First-principles data

A Ga atom (bonded to 5 O at 1.84 to 2.06 Å) in amorphous oxide of In and Ga in the atomic ratio 1:1 (defect-free, quenched sample 2) was studied in HSE06 on r2SCAN geometries (remark: such values missed their lab check; a learned potential made the glass), where its nuclear quadrupole coupling constant C_Q of ⁷¹Ga equals 25.4 MHz. wurtzite AlN with Mg on 16.7% of the cation sites and Zr on 16.7% of the cation sites ((0001) film at -2% biaxial strain, one quasi-random Al32Mg8Zr8N48 cell, single domain) was studied in DFT-PBEsol (remark: the same calculation in r2SCAN+rVV10 missed its lab check), where its clamped-film piezoelectric coefficient d$_{33}$,f along the film normal equals 7.28 pm/V. gaseous AlCl2(SMe) (name: dichloro(methanethiolato)aluminium) was studied in ωB97M-V//ωB97X-D3(BJ) (remark: not checked against measurements), where its vertical ionization potential equals 9.76 eV, its adiabatic ionization energy equals 9.32 eV, its AEA equals 0.96 eV and its vertical detachment energy of the anion equals 2.10 eV. NiCl/δ-Ni$_{2}$Si(100) (Ni-terminated, axes b < a < c) was studied in rev-vdW-DF2 (remark: this method missed its lab check), where its reaction energy of formation from solid nickel, gaseous HCl and gaseous H$_{2}$ equals -1.35 eV. The reaction Si3H8 → SiH(SiH3)2* + H* (opening one of the surface's Si-Si bonds) on Si(100)-(2×1), with one H on each dimer atom (1.18 nm² cell) was studied in HSE06-D3(BJ)//r2SCAN+rVV10 (remark: r2SCAN+rVV10 missed its lab check on barriers), where its activation barrier from the adsorbed state equals 2.28 eV and its E$_{TS}$ relative to the separated reactants equals 1.62 eV. H$_{3}$O⁺-mediated hydrolytic rupture of the Zr–N bond of the oxidized zirconium nitride surface model Zr(OH)$_{3}$-NH$_{2}$ in aqueous acid (3 further explicit waters, etchant at 1 mol/L, hydrolysis) was studied in PBE0-D3(BJ)/SMD//B3LYP-D4 (remark: this method missed its lab check; the change with temperature is unreliable; the metal has fewer neighbors than in many solids, so may react far more easily than its film; the metal may hold too few waters; ωB97M-V's barriers on metals are below measured ones), where its log10 of the pseudo-first-order Eyring rate constant per bond in s⁻¹ at 80 °C and 1 mol/L etchant equals 5.5 and its log10 of the pseudo-first-order Eyring rate constant per bond in s⁻¹ at 160 °C and 1 mol/L etchant equals 6.9. A Si dangling bond (backed by three Si, a centre of the Pb family) near the interface of SiO2 on Si(111) (model 2) (1.1 Å into the Si from interface 2) was studied in TASK (remark: one site in one model; shallow levels aren't counted), where its energetically favored charge state with E$_{F}$ at the VBM of silicon equals 0.00 e and its equilibrium charge state at E$_{F}$ = E$_{C}$ in Si equals -1 e. Within transition-state theory on r2SCAN+rVV10, the reaction [C2F3O2]* + HfCp(NMe2)3 → NMe2* + [C2F3O2]Hf(C5H5)(NMe2)2* (HfCp(NMe2)3 = (cyclopentadienyl)tris(dimethylamido)hafnium) at a full inhibitor layer of CF3COOH (bound by CF3COOH → C2O2F3* + ½ H2; 6.3 per nm²) on pristine Ru(0001) (1.57 nm² cell, gas at 10 Pa) (remark: not checked against measurements; a surface atom is drawn up, over an unknown barrier; from a constrained structure, not a true saddle; the adsorbed precursor is ionized, so this holds only at about one per cell; with estimated vibrations) is found to have a log10 of the pre-exponential factor for the reaction from the adsorbed state in s⁻¹ at 250 °C of 8.4 and a log10(k/s⁻¹) from the adsorbed state at 250 °C of -66.8. Within B2GP-PLYP-D3(BJ)//ωB97X-D3(BJ), the gas-phase reaction e + CrO$_{2}$Cl(NH$_{2}$) → CrO$_{2}$(NH$_{2}$) + Cl⁺ + 2e (remark: not checked against measurements; the double hybrid and the other functionals disagree; spin-contaminated) is found to have a thermodynamic threshold (T = 0 K) of 18.38 eV. nickel monoaluminide (110) (#221) was studied in RPBE//rev-vdW-DF2 (remark: not checked against measurements), where its E$_{surf}$ equals 1.38 J/m². HCl on Si$_{0.5}$Ge$_{0.5}$(100) whose Si–Ge dimers carry OH on Si and H on Ge, alternating sides along the row (coverage 0.82 per nm², intact) was studied in RPA+rSE@PBEsol//r2SCAN+rVV10 (remark: not checked against measurements; one random arrangement of the alloy), where its binding energy to the surface (negative if bound) equals -0.44 eV. An O atom (bonded to 2 Ga and 2 Zn; 3.97 Å from the defect) at an O vacancy (charge +2; the missing O was bonded to 2 In and 2 Zn; nearest metals In at 2.0 Å, Zn at 2.2 Å, Zn at 2.3 Å, Ga at 3.4 Å and Ga at 3.8 Å) in InGaZnO$_{4}$ (amorphous, low density, 5.24 g/cm³) was studied in DFT-r2SCAN (remark: not checked against measurements; a learned potential made the glass; includes a lasting rearrangement of the glass; without the cell's charged background, about 0.2 eV higher per unit of positive charge; with the core hole its sign may differ), where its initial-state O 1s core-level binding energy shift relative to the O average in the defect-free film equals 0.89 eV and its initial-state O 1s core-level shift (CLS) from the same atom's binding energy in the pristine structure equals 0.19 eV. Within r2SCAN-D4//ωB97X-D3(BJ), the gas-phase dissociative ionization e⁻ + SiH2(NMe2)2 → SiH2(NMe2)⁺ + NMe2 + 2 e⁻ (remark: not checked against measurements) is found to have a thermodynamic threshold (T = 0 K) of 10.00 eV. Within DFT-r2SCAN, two H sitting in one O vacancy of amorphous Ga-Zn oxide having Ga:Zn = 1:1 (remark: a learned potential made the glass; not checked against measurements; the RPA puts such levels lower in energy) is found to have a standard deviation over sites of the Fermi level at which charge states +2 and 0 have equal formation energy of 0.27 eV and a standard deviation over sites of the transition level ε(+2/0), including any exothermic hop at each charge of 0.18 eV. Bi_Rh at the (111) intrinsic stacking fault in metallic rhodium (#225) was studied in DFT-r2SCAN (remark: this method missed its lab check), where its change in fault energy per 1% of sites, estimated for a dilute random solid solution equals -7.8 mJ/m². gaseous GaMe3(AsH3) (name: (arsine)trimethylgallium) was studied in binary-encounter-Bethe (BEB) theory on Hartree-Fock orbitals with an ωB97M-V threshold (remark: not checked against measurements), where its maximum total electron-impact ionization cross section equals 17.6 Å² and its electron energy E$_{max}$ at peak ionization cross section equals 68 eV.